DFT results

Compound	Symmetry	Theory	Theoretical band gap [eV]
BaMg2N2	P-3m1	HSE06 hybrid DFT	2.0